Relaxed structures from a DFT study of OH on Se's site in free-standing monolayer GeSe (puckered)

They can include metastable forms and reference structures, such as a clean host or a free molecule. Learned potentials proposed many of the starting structures, and made any amorphous part.

A slab (Ge50HOSe49, charge +1), relaxed in HSE06:
101
Lattice="18.9911 0 0 0 23.0254 0 0 0 19" pbc="T T F"
Ge 0.014 4.656 7.721
Ge 15.171 0.041 7.848
Ge 0.056 0.221 7.824
Se 1.898 2.895 7.821
Se 17.107 2.922 7.818
Ge 3.83 4.603 7.848
Ge 15.175 4.62 7.847
Ge 0.015 18.299 7.846
Ge 3.805 23.021 7.832
Ge 7.581 0.012 7.918
Ge 11.378 0.038 7.921
Ge 7.599 4.548 7.913
Ge 11.394 4.55 7.9
Ge 7.611 9.128 7.936
Ge 11.378 9.133 7.935
Ge 0.008 9.204 7.871
Ge 3.844 9.18 7.898
Ge 15.16 9.181 7.892
Ge 0.007 13.744 7.908
Ge 15.17 13.747 7.92
Ge 3.827 13.773 7.935
Ge 15.194 18.349 7.891
Se 5.682 2.824 7.983
Se 9.499 2.807 8.014
Se 13.323 2.827 7.974
Se 5.71 7.408 8.045
Se 13.285 7.419 8.039
Se 1.924 7.478 7.965
Se 17.083 7.476 7.958
Se 1.926 12.037 8.036
Se 17.082 12.029 8.027
Ge 7.609 13.81 7.967
Ge 11.381 13.785 7.961
Se 17.083 16.613 8.044
Ge 3.779 18.451 7.951
Ge 7.596 18.486 7.992
Ge 11.401 18.478 7.984
Se 5.69 21.282 8.018
Se 13.303 21.321 7.996
Se 1.839 21.376 8.021
Se 17.153 21.366 7.987
Se 9.495 7.384 8.061
Se 13.261 12.037 8.07
Se 5.731 12.065 8.092
Se 9.489 12.07 8.113
Se 1.914 16.646 8.075
Se 13.295 16.705 8.117
Se 5.681 16.755 8.119
Se 9.508 16.758 8.132
Se 9.494 21.315 8.053
O 0.017 0.941 9.59
Ge 17.139 20.4 10.143
Ge 1.55 2.11 10.199
Ge 17.476 2.122 10.181
Se 0.007 5.15 10.204
Se 3.666 0.561 10.274
Se 15.333 0.595 10.261
Se 3.758 5.091 10.315
Se 15.238 5.102 10.314
Se 0.007 9.721 10.341
Se 0.034 18.963 10.338
Se 7.552 0.576 10.378
Se 11.451 0.575 10.382
Ge 5.61 2.303 10.443
Ge 13.39 2.324 10.437
Se 7.584 5.069 10.382
Se 11.418 5.072 10.366
Ge 1.894 6.869 10.411
Ge 17.113 6.872 10.404
Se 3.813 9.72 10.365
Se 7.603 9.699 10.396
Se 11.386 9.702 10.396
Se 15.189 9.715 10.359
Se 0.002 14.301 10.376
Se 15.19 14.312 10.387
Se 3.808 14.354 10.4
Se 7.598 14.425 10.423
Se 11.394 14.384 10.423
Se 15.209 19.039 10.388
Se 3.738 19.099 10.401
Se 7.582 19.076 10.441
Se 11.437 19.114 10.429
Ge 9.492 2.288 10.479
Ge 5.675 6.804 10.499
Ge 9.5 6.797 10.514
Ge 13.319 6.814 10.492
Ge 1.91 11.446 10.492
Ge 5.713 11.437 10.541
Ge 13.285 11.433 10.524
Ge 17.092 11.441 10.487
Ge 1.896 16.029 10.532
Ge 17.095 16.016 10.513
Ge 1.911 20.85 10.472
Ge 5.684 20.821 10.493
Ge 9.485 20.819 10.524
Ge 13.273 20.9 10.46
Ge 9.493 11.428 10.561
Ge 5.684 16.125 10.565
Ge 9.503 16.142 10.577
Ge 13.308 16.054 10.567
H 17.206 21.415 11.279

A slab (Ge50HOSe49, net moment 1 μB), relaxed in HSE06:
101
Lattice="18.9911 0 0 0 23.0254 0 0 0 19" pbc="T T F"
Ge 0.167 22.937 8.019
Ge 3.841 22.888 8.05
Se 1.867 2.878 8.219
Ge 3.781 4.595 8.191
Ge 7.587 4.567 8.204
Ge 11.396 4.568 8.245
Ge 18.917 4.576 8.225
Ge 3.79 9.165 8.211
Ge 7.579 9.155 8.223
Ge 11.361 9.184 8.227
Ge 15.173 9.195 8.231
Ge 18.98 9.185 8.22
Ge 3.806 13.778 8.197
Ge 7.605 13.792 8.217
Ge 11.398 13.777 8.224
Ge 15.182 13.765 8.223
Ge 18.988 13.771 8.207
Ge 3.82 18.346 8.162
Ge 18.985 18.346 8.175
Ge 7.626 18.372 8.193
Ge 11.426 18.41 8.231
Ge 15.224 18.399 8.224
Se 1.957 21.123 8.164
Se 5.749 21.2 8.244
Ge 7.622 22.975 8.168
Ge 11.423 23.011 8.238
Ge 15.24 0.046 8.311
Se 5.671 2.844 8.267
Se 9.489 2.837 8.331
Ge 15.17 4.591 8.268
Se 1.884 7.447 8.338
Se 9.475 7.431 8.348
Se 13.269 7.466 8.335
Se 17.073 7.467 8.344
Se 1.901 12.05 8.321
Se 13.282 12.034 8.348
Se 17.085 12.041 8.335
Se 5.71 12.058 8.324
Se 9.498 12.055 8.341
Se 1.903 16.63 8.286
Se 5.727 16.63 8.306
Se 17.08 16.623 8.321
Se 9.539 16.662 8.334
Se 9.529 21.261 8.318
Se 13.291 2.841 8.399
Se 5.678 7.425 8.353
Se 13.328 16.685 8.363
Se 13.349 21.305 8.367
Se 17.174 21.364 8.428
Se 17.049 2.847 8.517
O 0.499 0.436 9.903
H 18.641 0.65 10.343
Se 3.762 0.457 10.494
Ge 1.677 1.954 10.548
Se 7.554 0.525 10.621
Se 0.028 18.904 10.629
Se 3.807 18.944 10.615
Se 7.609 18.956 10.645
Se 11.364 0.532 10.694
Ge 5.627 2.237 10.704
Se 3.758 5.099 10.657
Se 7.565 5.104 10.666
Se 11.375 5.155 10.693
Se 15.163 5.199 10.712
Se 18.98 5.163 10.67
Se 7.584 9.749 10.673
Se 11.372 9.743 10.686
Se 0.001 9.756 10.675
Se 3.798 9.758 10.661
Se 15.183 9.75 10.691
Se 0.008 14.348 10.662
Se 15.194 14.337 10.679
Se 3.808 14.354 10.65
Se 7.613 14.364 10.673
Se 11.409 14.363 10.679
Se 11.422 18.986 10.683
Se 15.248 18.997 10.686
Ge 1.918 20.659 10.659
Ge 5.71 20.683 10.714
Se 15.168 0.553 10.776
Ge 9.456 2.257 10.782
Ge 5.661 6.824 10.805
Ge 1.889 6.869 10.792
Ge 9.458 6.853 10.802
Ge 13.261 6.921 10.796
Ge 17.084 6.906 10.803
Ge 1.902 11.487 10.779
Ge 5.694 11.486 10.78
Ge 9.481 11.477 10.797
Ge 13.276 11.472 10.805
Ge 17.088 11.48 10.794
Ge 1.909 16.08 10.752
Ge 5.708 16.086 10.766
Ge 9.513 16.096 10.79
Ge 13.312 16.08 10.813
Ge 17.096 16.07 10.78
Ge 9.506 20.701 10.775
Ge 13.325 20.725 10.812
Ge 13.274 2.265 10.86
Ge 17.167 20.666 10.854
Ge 16.978 2.348 10.981

A slab (Ge50HOSe49, net moment 1 μB), relaxed in HSE06:
101
Lattice="18.9911 0 0 0 23.0254 0 0 0 19" pbc="T T F"
Ge 0 22.688 7.959
Ge 0 18.273 8.246
Se 1.917 21.074 8.226
Se 17.074 21.073 8.226
Ge 3.814 18.343 8.336
Ge 15.177 18.342 8.336
Ge 3.716 22.959 8.272
Ge 15.277 22.958 8.273
Ge 7.575 0.002 8.378
Ge 11.417 0.002 8.378
Ge 7.582 4.534 8.421
Ge 11.411 4.534 8.421
Ge 3.794 4.61 8.399
Ge 15.199 4.61 8.4
Ge 0 4.698 8.358
Ge 0 9.224 8.429
Ge 3.832 9.205 8.442
Ge 15.159 9.206 8.443
Ge 0 13.762 8.393
Ge 3.827 13.764 8.414
Ge 15.165 13.764 8.415
Se 1.936 16.578 8.426
Se 17.056 16.578 8.426
Ge 7.597 18.397 8.393
Ge 11.395 18.396 8.393
Se 5.652 2.825 8.496
Se 9.496 2.807 8.515
Se 13.341 2.825 8.497
Se 1.855 2.938 8.501
Se 17.137 2.937 8.502
Se 1.915 7.496 8.529
Se 17.077 7.497 8.529
Ge 7.62 9.157 8.463
Ge 11.372 9.157 8.463
Se 1.914 12.039 8.53
Se 17.078 12.039 8.53
Ge 7.612 13.78 8.452
Ge 11.38 13.78 8.453
Se 5.725 16.636 8.531
Se 13.266 16.635 8.531
Se 5.664 21.296 8.454
Se 9.496 21.306 8.477
Se 13.328 21.295 8.454
Se 5.711 7.444 8.561
Se 9.496 7.403 8.585
Se 13.281 7.445 8.561
Se 5.73 12.036 8.566
Se 9.496 12.042 8.587
Se 13.262 12.036 8.566
Se 9.496 16.678 8.553
H 0.001 0.794 10.044
Se 3.585 0.512 10.728
Se 15.407 0.511 10.729
Se 0 18.861 10.678
Ge 1.822 20.674 10.714
Ge 17.169 20.673 10.715
Se 7.546 0.525 10.841
Se 11.446 0.524 10.841
O 0 1.436 10.793
Se 0 5.216 10.837
Se 0 14.362 10.836
Se 3.754 18.985 10.782
Se 7.575 19.03 10.831
Se 11.417 19.029 10.831
Se 15.237 18.983 10.782
Ge 5.562 2.195 10.93
Ge 13.431 2.195 10.931
Se 7.581 5.072 10.882
Se 11.411 5.073 10.882
Se 3.792 5.157 10.866
Se 15.2 5.158 10.866
Se 7.605 9.73 10.918
Se 11.387 9.73 10.919
Se 0 9.766 10.887
Se 3.809 9.759 10.901
Se 15.183 9.76 10.901
Se 3.808 14.353 10.862
Se 7.606 14.375 10.905
Se 11.385 14.375 10.905
Se 15.184 14.353 10.863
Ge 1.906 16.094 10.902
Ge 17.086 16.094 10.902
Ge 5.646 20.737 10.912
Ge 13.346 20.736 10.912
Ge 9.496 20.753 10.933
Ge 9.496 2.237 10.966
Ge 1.751 2.409 10.957
Ge 17.241 2.407 10.958
Ge 5.715 6.849 11.009
Ge 9.496 6.788 11.029
Ge 13.277 6.85 11.009
Ge 1.922 6.924 10.98
Ge 17.07 6.925 10.98
Ge 1.908 11.497 10.991
Ge 5.719 11.477 11.022
Ge 9.496 11.464 11.041
Ge 13.273 11.478 11.023
Ge 17.084 11.497 10.991
Ge 5.698 16.096 10.989
Ge 9.496 16.115 11.012
Ge 13.294 16.096 10.989

A slab (Ge50HOSe49, charge -1), relaxed in r2SCAN+rVV10:
101
Lattice="18.8253 0 0 0 23.1651 0 0 0 19" pbc="T T F"
Ge 0.001 18.444 8.13
Se 16.929 21.249 8.149
Ge 7.504 4.529 8.248
Ge 11.322 4.529 8.248
Ge 3.742 4.606 8.217
Ge 15.084 4.609 8.215
Ge 0 4.699 8.171
Ge 0.001 9.272 8.228
Ge 3.793 9.26 8.239
Ge 15.033 9.261 8.239
Ge 0.001 13.872 8.21
Ge 3.783 13.869 8.22
Ge 7.542 13.87 8.238
Ge 11.285 13.871 8.239
Ge 15.044 13.869 8.22
Ge 3.792 18.484 8.224
Ge 7.537 18.489 8.209
Ge 11.29 18.488 8.207
Ge 15.035 18.483 8.223
Se 1.899 21.247 8.15
Ge 3.703 23.084 8.165
Ge 7.504 23.124 8.233
Ge 11.325 23.124 8.232
Ge 15.124 23.085 8.165
Se 1.833 2.962 8.34
Se 16.991 2.965 8.339
Ge 7.552 9.223 8.253
Ge 11.274 9.224 8.253
Se 1.892 12.144 8.347
Se 16.935 12.144 8.347
Se 1.909 16.732 8.285
Se 5.677 16.738 8.328
Se 13.15 16.737 8.326
Se 16.918 16.731 8.284
Se 9.413 16.757 8.349
Se 5.632 21.387 8.328
Se 9.414 21.416 8.339
Se 13.196 21.388 8.329
Se 5.595 2.833 8.367
Se 9.414 2.82 8.378
Se 13.232 2.834 8.367
Se 5.662 7.517 8.375
Se 9.413 7.478 8.402
Se 13.164 7.518 8.374
Se 1.897 7.555 8.35
Se 16.93 7.555 8.35
Se 5.663 12.138 8.365
Se 9.413 12.131 8.369
Se 13.163 12.138 8.365
Ge 0.002 22.879 8.704
H 0 22.2 10.209
Se 3.561 0.494 10.596
Se 15.266 0.493 10.597
Se 0.001 19.018 10.564
Ge 1.828 20.806 10.609
Ge 17.003 20.809 10.607
Se 7.485 0.518 10.687
Se 11.344 0.519 10.686
Se 7.514 5.136 10.695
Se 11.312 5.137 10.695
Se 3.765 5.225 10.68
Se 15.061 5.227 10.68
Se 0.001 5.276 10.671
Se 3.775 9.847 10.694
Se 7.537 9.83 10.702
Se 11.289 9.831 10.702
Se 15.052 9.847 10.694
Se 0.001 9.851 10.684
Se 0.001 14.468 10.65
Se 3.773 14.467 10.666
Se 7.539 14.455 10.687
Se 11.288 14.456 10.687
Se 15.054 14.467 10.665
Ge 1.89 16.204 10.744
Ge 16.937 16.204 10.744
Se 3.784 19.022 10.669
Se 15.044 19.02 10.667
Se 7.532 19.093 10.652
Se 11.295 19.091 10.65
O -0.001 1.651 10.771
Ge 5.482 2.166 10.801
Ge 9.414 2.222 10.827
Ge 13.346 2.166 10.801
Ge 9.413 6.842 10.846
Ge 5.662 6.908 10.824
Ge 13.163 6.909 10.823
Ge 1.911 6.97 10.808
Ge 16.916 6.97 10.808
Ge 1.889 11.577 10.803
Ge 5.664 11.566 10.819
Ge 9.413 11.564 10.823
Ge 13.162 11.566 10.819
Ge 16.938 11.577 10.803
Ge 5.656 16.204 10.784
Ge 9.413 16.188 10.805
Ge 13.172 16.205 10.782
Ge 5.609 20.795 10.782
Ge 9.415 20.818 10.785
Ge 13.219 20.791 10.782
Ge 1.625 2.466 10.87
Ge 17.198 2.466 10.87

A slab (Ge50HOSe49, charge -1), relaxed in r2SCAN+rVV10:
101
Lattice="18.8253 0 0 0 23.1651 0 0 0 19" pbc="T T F"
Ge 0.026 13.849 8.135
Ge 15.042 13.828 8.123
Ge 0.023 18.437 8.091
Ge 15.08 18.423 8.09
Ge 11.342 18.469 8.125
Ge 0.067 23.002 8.06
Ge 18.814 4.637 8.163
Ge 14.938 4.777 8.16
Ge 7.451 9.118 8.227
Ge 0.023 9.249 8.195
Ge 3.774 9.174 8.245
Ge 11.141 9.272 8.193
Ge 14.998 9.319 8.166
Ge 3.793 13.874 8.162
Ge 7.498 13.913 8.18
Ge 11.248 13.878 8.158
Se 13.203 16.703 8.244
Se 16.95 16.687 8.196
Se 1.939 16.754 8.231
Ge 3.801 18.544 8.156
Ge 7.578 18.555 8.18
Se 1.927 21.285 8.162
Se 5.736 21.336 8.205
Se 16.986 21.282 8.205
Ge 7.601 23.093 8.205
Ge 15.181 23.103 8.154
Ge 11.378 23.151 8.203
Se 16.84 3.094 8.312
Ge 7.415 4.475 8.337
Ge 11.277 4.551 8.262
Se 13.075 7.622 8.279
Se 16.904 7.59 8.306
Se 1.914 12.136 8.298
Se 5.657 12.147 8.334
Se 13.128 12.118 8.258
Se 16.956 12.119 8.262
Se 9.355 12.17 8.305
Se 5.681 16.821 8.285
Se 9.456 16.76 8.255
Se 9.518 21.393 8.286
Se 13.262 21.416 8.278
Ge 3.807 23.088 8.253
Se 9.389 2.823 8.41
Se 13.216 2.897 8.393
Se 5.584 7.386 8.447
Se 9.345 7.436 8.4
Se 1.882 7.492 8.402
Se 5.547 2.724 8.524
Ge 3.571 4.349 8.454
Se 1.579 2.746 8.725
O 0.112 0.084 10.01
H 18.032 23.11 10.335
Se 0.016 18.955 10.537
Se 15.305 0.519 10.594
Se 18.717 5.294 10.627
Se 14.969 5.37 10.618
Se 11.223 9.875 10.64
Se 15.02 9.877 10.624
Se 18.822 9.862 10.64
Se 15.065 14.406 10.572
Se 0.022 14.459 10.579
Se 3.792 14.49 10.602
Se 7.533 14.531 10.625
Se 11.286 14.453 10.608
Se 15.094 19.011 10.551
Se 3.768 19.147 10.602
Se 7.586 19.097 10.608
Se 11.385 19.059 10.573
Ge 1.853 20.817 10.641
Se 3.77 0.197 10.693
Se 7.615 0.405 10.685
Se 11.422 0.522 10.66
Se 11.287 5.197 10.693
Ge 13.083 7.051 10.739
Se 3.761 9.848 10.677
Se 7.494 9.819 10.652
Ge 13.121 11.598 10.72
Ge 16.93 11.588 10.726
Ge 13.192 16.146 10.702
Ge 1.903 16.206 10.688
Ge 9.432 16.243 10.713
Ge 16.945 16.16 10.659
Ge 5.655 16.256 10.734
Ge 16.984 20.667 10.661
Ge 9.479 20.783 10.736
Ge 13.253 20.796 10.714
Ge 5.629 20.947 10.686
Ge 9.466 2.177 10.843
Ge 13.411 2.214 10.826
Ge 16.891 2.671 10.765
Se 3.677 5.112 10.837
Se 7.479 5.092 10.774
Ge 16.864 7.06 10.769
Ge 1.888 11.582 10.759
Ge 5.644 11.565 10.788
Ge 9.342 11.583 10.76
Ge 0.628 1.873 10.925
Ge 5.543 1.942 10.94
Ge 5.586 6.811 10.91
Ge 9.354 6.846 10.857
Ge 1.842 6.914 10.861

A slab (Ge50HOSe49, charge -1), relaxed in HSE06:
101
Lattice="18.9911 0 0 0 23.0254 0 0 0 19" pbc="T T F"
Ge 0 18.321 8.131
Se 1.916 21.075 8.139
Se 17.075 21.075 8.137
Ge 3.776 4.588 8.237
Ge 15.216 4.589 8.237
Ge 0.001 4.693 8.193
Ge 0.001 9.224 8.245
Ge 0.001 13.789 8.219
Ge 3.817 13.787 8.228
Ge 7.608 13.79 8.248
Ge 11.384 13.79 8.248
Ge 15.175 13.787 8.228
Ge 3.825 18.363 8.225
Ge 7.605 18.37 8.211
Ge 11.387 18.369 8.211
Ge 15.166 18.363 8.224
Ge 3.736 22.926 8.175
Ge 15.255 22.925 8.174
Ge 7.569 22.975 8.238
Ge 11.424 22.975 8.238
Se 1.848 2.954 8.341
Se 17.143 2.955 8.342
Ge 7.569 4.492 8.263
Ge 11.423 4.492 8.263
Se 1.915 7.505 8.349
Se 17.077 7.505 8.349
Ge 3.83 9.213 8.257
Ge 7.62 9.176 8.27
Ge 11.371 9.176 8.27
Ge 15.162 9.213 8.257
Se 1.909 12.059 8.334
Se 17.083 12.059 8.334
Se 1.928 16.607 8.26
Se 5.729 16.616 8.308
Se 9.496 16.633 8.332
Se 13.263 16.615 8.307
Se 17.064 16.606 8.259
Se 5.682 21.229 8.31
Se 13.31 21.228 8.31
Se 9.496 21.264 8.318
Se 5.64 2.799 8.371
Se 9.496 2.78 8.376
Se 13.352 2.8 8.371
Se 9.496 7.427 8.401
Se 5.716 7.468 8.374
Se 13.276 7.468 8.374
Se 9.496 12.048 8.355
Se 5.713 12.053 8.352
Se 13.279 12.053 8.352
Ge -0.001 22.695 8.666
H 18.989 22.039 10.188
Se 3.604 0.454 10.605
Se 15.388 0.454 10.604
Se 0 18.864 10.571
Ge 1.844 20.655 10.598
Ge 17.149 20.655 10.597
Se 7.553 0.482 10.694
Se 11.44 0.482 10.694
Se 7.583 5.094 10.706
Se 11.409 5.095 10.706
Se 3.802 5.195 10.7
Se 15.19 5.196 10.7
Se 0.001 5.251 10.695
Se 0.001 9.788 10.7
Se 3.809 9.784 10.711
Se 7.605 9.77 10.718
Se 11.387 9.771 10.718
Se 15.183 9.784 10.711
Se 0.001 14.37 10.66
Se 3.807 14.368 10.674
Se 7.605 14.354 10.698
Se 11.387 14.354 10.698
Se 15.185 14.368 10.674
Ge 1.908 16.108 10.723
Ge 17.084 16.108 10.723
Se 3.818 18.878 10.674
Se 15.174 18.877 10.673
Se 7.599 18.955 10.656
Se 11.393 18.954 10.656
O 0 1.656 10.78
Ge 5.529 2.127 10.801
Ge 13.463 2.128 10.801
Ge 9.496 2.189 10.822
Ge 9.496 6.802 10.843
Ge 1.934 6.945 10.808
Ge 5.719 6.873 10.823
Ge 13.273 6.874 10.822
Ge 17.058 6.946 10.808
Ge 1.907 11.517 10.792
Ge 5.716 11.507 10.809
Ge 9.496 11.507 10.813
Ge 13.276 11.507 10.809
Ge 17.086 11.517 10.792
Ge 5.705 16.108 10.766
Ge 9.496 16.088 10.791
Ge 13.287 16.108 10.766
Ge 5.658 20.66 10.765
Ge 9.496 20.686 10.766
Ge 13.334 20.658 10.765
Ge 1.624 2.461 10.869
Ge 17.366 2.459 10.869

A slab (Ge50HOSe49, charge -2, net moment 1 μB), relaxed in r2SCAN+rVV10:
101
Lattice="18.8253 0 0 0 23.1651 0 0 0 19" pbc="T T F"
Se 16.862 21.222 7.247
Ge 18.758 23.046 7.17
Se 1.922 2.907 7.291
Ge 0.069 4.527 7.306
Ge 3.728 4.556 7.293
Ge 0.001 18.522 7.346
Se 1.9 21.341 7.346
Ge 7.492 -0.001 7.424
Ge 3.631 0.062 7.423
Ge 18.822 13.889 7.437
Ge 3.766 18.527 7.397
Ge 7.495 18.483 7.404
Ge 11.26 18.514 7.436
Ge 15.028 18.557 7.401
Se 13.093 21.33 7.421
Ge 11.246 23.086 7.386
Ge 15.045 23.055 7.388
Se 5.631 2.819 7.527
Ge 7.515 4.536 7.451
Ge 11.409 4.52 7.508
Ge 0.005 9.24 7.463
Ge 7.58 9.21 7.499
Ge 11.349 9.153 7.512
Ge 15.077 9.213 7.503
Ge 3.79 9.252 7.462
Ge 3.78 13.867 7.453
Ge 7.548 13.879 7.493
Ge 11.297 13.904 7.503
Ge 15.048 13.898 7.466
Se 1.904 16.773 7.492
Se 16.916 16.806 7.493
Se 9.346 21.383 7.515
Se 5.588 21.495 7.525
Se 13.275 2.775 7.628
Se 9.451 2.855 7.573
Ge 15.271 4.4 7.558
Se 1.905 7.549 7.574
Se 5.68 7.531 7.599
Se 16.952 7.522 7.621
Se 5.671 12.139 7.604
Se 1.878 12.157 7.584
Se 9.434 12.156 7.641
Se 13.171 12.17 7.635
Se 16.936 12.171 7.6
Se 5.623 16.751 7.567
Se 9.372 16.752 7.551
Se 13.147 16.785 7.563
Se 17.16 2.745 7.747
Se 13.238 7.445 7.678
Se 9.452 7.452 7.651
O 18.684 0.101 8.976
Ge 16.979 20.92 9.733
Se 15.1 0.267 9.834
Se 11.268 0.46 9.847
Se 3.765 5.15 9.818
Se 0.071 5.177 9.833
Se 0.005 19.1 9.761
Se 7.471 19.099 9.832
Se 3.716 19.172 9.829
Se 15.074 19.186 9.83
Ge 1.82 20.931 9.815
Se 3.66 0.471 9.912
Se 7.491 0.555 9.878
Ge 18.152 1.54 9.913
Se 7.525 5.119 9.905
Se 0.01 9.85 9.92
Se 7.555 9.822 9.946
Se 11.324 9.81 9.947
Se 3.776 9.85 9.921
Se 15.078 9.855 9.947
Se 3.751 14.475 9.892
Se 7.523 14.485 9.933
Se 11.286 14.526 9.941
Se 15.063 14.528 9.897
Se 18.819 14.533 9.868
Ge 1.887 16.251 9.948
Ge 16.94 16.279 9.949
Se 11.268 19.101 9.858
Ge 13.195 20.935 9.9
Ge 13.328 2.015 10.044
Ge 5.506 2.228 9.985
Ge 9.423 2.224 10.012
Se 11.355 5.097 9.96
Se 15.157 5.093 9.981
Ge 5.615 6.845 10.039
Ge 1.918 6.872 10.034
Ge 1.89 11.572 10.039
Ge 5.63 16.208 10.017
Ge 9.391 16.252 10.011
Ge 13.172 16.263 10.01
Ge 9.379 20.805 9.965
Ge 5.609 20.876 9.964
Ge 9.439 6.804 10.087
Ge 13.271 6.797 10.122
Ge 17.034 6.846 10.07
Ge 9.439 11.538 10.082
Ge 5.667 11.556 10.053
Ge 13.187 11.56 10.079
Ge 16.961 11.579 10.053
Ge 1.824 2.047 10.808
H 1.409 0.868 11.83

A slab (Ge50HOSe49, charge +1), relaxed in HSE06:
101
Lattice="18.9911 0 0 0 23.0254 0 0 0 19" pbc="T T F"
Se 1.882 2.881 8.149
Ge 3.816 4.597 8.121
Ge 0.022 4.665 8.072
Ge 3.805 22.901 8.079
Ge 0.107 22.992 8.07
Se 5.676 2.837 8.238
Se 13.234 2.902 8.246
Se 17.094 2.918 8.159
Ge 7.567 4.577 8.151
Ge 11.31 4.62 8.176
Ge 15.131 4.63 8.175
Ge 11.396 9.126 8.248
Ge 15.179 9.141 8.206
Ge 3.819 9.229 8.183
Ge 7.572 9.198 8.22
Ge 18.979 9.195 8.196
Ge 3.807 13.765 8.227
Ge 18.977 13.753 8.228
Ge 3.804 18.328 8.211
Ge 18.97 18.294 8.191
Ge 7.6 22.956 8.163
Ge 11.406 23.009 8.212
Ge 15.233 0.099 8.277
Se 9.459 2.847 8.297
Se 13.308 7.344 8.314
Se 9.47 7.445 8.293
Se 17.08 7.425 8.302
Se 1.917 7.497 8.251
Se 5.683 7.461 8.306
Se 1.897 12.029 8.33
Se 5.729 12.046 8.341
Se 17.074 12.019 8.346
Ge 7.644 13.749 8.25
Ge 11.4 13.739 8.257
Ge 15.169 13.743 8.257
Se 1.898 16.597 8.341
Ge 7.617 18.39 8.256
Ge 11.434 18.421 8.281
Ge 15.221 18.367 8.254
Se 1.897 21.168 8.25
Se 5.708 21.206 8.293
Se 9.521 21.25 8.338
Se 9.526 11.984 8.395
Se 13.276 12.002 8.386
Se 5.721 16.632 8.383
Se 17.066 16.581 8.369
Se 9.539 16.694 8.414
Se 13.32 16.675 8.427
Se 13.373 21.357 8.419
Se 17.148 21.418 8.519
O 0.368 0.682 9.922
Se 3.737 0.536 10.515
Ge 1.705 2.105 10.518
Se 0.053 5.179 10.548
H 0.199 0.052 10.633
Se 7.539 0.536 10.614
Ge 16.851 2.76 10.619
Se 3.765 5.114 10.585
Se 7.552 5.133 10.616
Se 11.353 0.589 10.657
Se 15.18 0.857 10.7
Ge 5.636 2.276 10.693
Ge 13.147 2.425 10.726
Se 15.26 4.997 10.703
Se 11.336 5.162 10.658
Ge 1.937 6.916 10.699
Se 11.412 9.627 10.721
Se 3.804 9.748 10.655
Se 7.585 9.708 10.693
Se 15.191 9.688 10.666
Se 18.989 9.707 10.663
Se -0.001 14.298 10.693
Se 3.808 14.307 10.689
Se 7.629 14.33 10.708
Se 11.404 14.335 10.713
Se 15.185 14.294 10.72
Se 0.004 18.867 10.652
Se 3.779 18.954 10.671
Se 7.597 18.994 10.706
Se 11.44 19.033 10.733
Se 15.239 18.992 10.721
Ge 1.878 20.613 10.723
Ge 9.418 2.279 10.758
Ge 13.235 6.835 10.75
Ge 5.657 6.852 10.758
Ge 9.412 6.897 10.752
Ge 17.138 6.851 10.75
Ge 9.512 11.392 10.846
Ge 13.292 11.401 10.836
Ge 17.085 11.433 10.799
Ge 1.894 11.461 10.787
Ge 5.702 11.474 10.801
Ge 1.899 16.029 10.808
Ge 5.713 16.039 10.835
Ge 17.088 16.02 10.833
Ge 5.689 20.711 10.77
Ge 9.501 20.739 10.809
Ge 13.308 16.043 10.876
Ge 9.519 16.073 10.861
Ge 17.161 20.619 10.93
Ge 13.338 20.75 10.867

A slab (Ge50HOSe49, net moment 1 μB), relaxed in HSE06:
101
Lattice="18.9911 0 0 0 23.0254 0 0 0 19" pbc="T T F"
Ge 0 13.761 8.039
Ge 3.811 13.761 8.042
Ge 15.18 13.761 8.041
Ge 0 9.159 8.149
Ge 7.599 13.773 8.058
Ge 11.391 13.773 8.057
Se 1.92 16.643 8.107
Se 17.07 16.644 8.106
Se 5.716 16.652 8.124
Se 9.494 16.662 8.148
Se 13.273 16.653 8.122
Ge 0 18.368 8.057
Ge 3.812 18.402 8.12
Ge 7.601 18.407 8.091
Ge 11.387 18.407 8.091
Ge 15.177 18.403 8.12
Se 1.899 21.145 8.122
Se 17.09 21.144 8.121
Ge 7.619 9.129 8.165
Ge 11.373 9.129 8.165
Ge 3.823 9.153 8.159
Ge 15.169 9.154 8.159
Se 1.906 12.028 8.164
Se 5.71 12.026 8.169
Se 9.495 12.034 8.162
Se 13.281 12.026 8.169
Se 17.085 12.028 8.163
Ge 7.567 4.466 8.294
Ge 11.425 4.465 8.293
Ge 3.772 4.555 8.295
Ge 15.22 4.555 8.293
Ge 0.001 4.655 8.277
Se 1.911 7.433 8.294
Se 5.713 7.414 8.309
Se 9.496 7.381 8.336
Se 13.278 7.415 8.309
Se 17.08 7.433 8.294
Se 5.672 21.276 8.283
Se 9.495 21.303 8.285
Se 13.317 21.274 8.284
Ge 3.738 22.993 8.254
Ge 7.569 23.019 8.284
Ge 11.422 23.019 8.284
Ge 15.252 22.991 8.255
Se 5.633 2.766 8.42
Se 9.496 2.752 8.417
Se 13.359 2.766 8.418
Se 1.842 2.912 8.405
Se 17.15 2.913 8.402
Ge 18.989 22.722 8.738
H 18.987 22.045 10.245
Se -0.001 14.354 10.487
Se 3.808 14.357 10.495
Se 7.598 14.353 10.516
Se 11.393 14.354 10.515
Se 15.182 14.357 10.493
Se 0 18.845 10.521
Se 0 9.792 10.591
Se 3.808 9.787 10.601
Se 7.607 9.788 10.602
Se 11.385 9.789 10.602
Se 15.183 9.788 10.601
Ge 1.905 11.526 10.633
Ge 5.712 11.523 10.638
Ge 9.496 11.533 10.629
Ge 13.279 11.523 10.637
Ge 17.086 11.526 10.633
Ge 1.906 16.093 10.561
Ge 5.696 16.108 10.573
Ge 9.495 16.09 10.598
Ge 13.294 16.109 10.572
Ge 17.084 16.094 10.56
Se 3.808 18.859 10.593
Se 7.594 18.918 10.562
Se 11.395 18.917 10.562
Se 15.182 18.858 10.593
Ge 1.849 20.633 10.573
Ge 17.143 20.634 10.571
Se 3.611 0.43 10.702
Se 15.381 0.429 10.703
Se 7.585 5.108 10.727
Se 11.407 5.107 10.726
Se 3.806 5.206 10.743
Se 15.187 5.205 10.741
Ge 5.664 20.636 10.723
Ge 13.326 20.636 10.724
Ge 9.495 20.65 10.718
Se 7.555 0.457 10.757
Se 11.436 0.457 10.757
Se 0 5.251 10.761
Ge 9.496 6.824 10.803
Ge 5.725 6.896 10.784
Ge 13.267 6.894 10.783
Ge 1.937 6.961 10.78
Ge 17.054 6.96 10.78
O -0.001 1.673 10.899
Ge 5.538 2.112 10.869
Ge 13.454 2.11 10.868
Ge 9.496 2.173 10.877
Ge 1.628 2.465 10.961
Ge 17.36 2.464 10.958
